Compound & Symmetry & Functional & Result \\
\hline
TiTaN2 & P-3m1 & PET-OMAD-S (machine-learned potential) & elastic stiffness constant C$_{44}$ 164.1 GPa; Poisson's ratio ν$_{H}$ in the Hill approximation 0.257; longitudinal sound speed in the polycrystalline material 6.925 km/s; transverse acoustic velocity v$_{T}$ in polycrystalline form 3.962 km/s; elastic Debye temperature θ$_{D}$ 606.4 K \\
Ca$_{4}$BiS$_{2}$Br & I4/mmm & MACE-MPA-0 (machine-learned potential) & elastic stiffness constant C$_{44}$ 18.56 GPa; highest zone-center phonon frequency of the computed cell 243.7 1/cm; Poisson's ratio ν$_{H}$ in the Hill approximation 0.246; longitudinal sound speed in the polycrystalline material 4.450 km/s; transverse acoustic velocity v$_{T}$ in polycrystalline form 2.582 km/s; elastic Debye temperature θ$_{D}$ 281.8 K \\
Ti$_{6}$ZnSb$_{2}$ & P$\bar{6}$2m & PET-OMAD-S (machine-learned potential) & elastic stiffness constant C$_{44}$ 71.46 GPa; Poisson's ratio ν$_{H}$ in the Hill approximation 0.291; longitudinal sound speed in the polycrystalline material 5.518 km/s; transverse acoustic velocity v$_{T}$ in polycrystalline form 2.995 km/s; elastic Debye temperature θ$_{D}$ 383.5 K \\
Rb$_{2}$AuBr & R$\bar{3}$m & SevenNet-l3i5 (machine-learned potential) & elastic stiffness constant C$_{44}$ 6.08 GPa; Poisson's ratio ν$_{H}$ in the Hill approximation 0.368; longitudinal sound speed in the polycrystalline material 1.864 km/s; transverse acoustic velocity v$_{T}$ in polycrystalline form 0.851 km/s; elastic Debye temperature θ$_{D}$ 80.58 K \\